GFN1-xTB (tight binding) predicts that Al2PAs (R-3m) has a shear modulus (Hill average) of 35.59 GPa, a Young's modulus (Hill average) of 94.12 GPa, an elastic constant C11 of 136.7 GPa, an elastic constant C12 of 62.21 GPa, an elastic constant C13 of 69.60 GPa and an elastic constant C33 of 118.6 GPa.